{"compound": "V5Si3 (pentavanadium trisilicide)", "space_group": "I4/mcm", "method": "DFT-r2SCAN", "Si–Si nearest-neighbor distance [Å]": 2.31, "first-neighbor distance r(V–Si) [Å]": 2.41}
{"compound": "intermetallic Sc8GaAl2", "space_group": "Immm", "method": "DFT-r2SCAN", "first-neighbor distance r(Sc–Al) [Å]": 2.90, "first-neighbor distance r(Sc–Ga) [Å]": 2.98, "Sc–Sc nearest-neighbor distance [Å]": 2.99}
{"compound": "intermetallic Pt2NiAl", "space_group": "I4/mmm", "method": "DFT-r2SCAN", "first-neighbor distance r(Pt–Al) [Å]": 2.64, "first-neighbor distance r(Pt–Ni) [Å]": 2.64}
{"compound": "O6PdSe2Sr", "space_group": "C2/c", "method": "DFT-r2SCAN", "first-neighbor distance r(Se–O) [Å]": 1.67, "first-neighbor distance r(Pd–O) [Å]": 2.02, "first-neighbor distance r(Sr–O) [Å]": 2.57}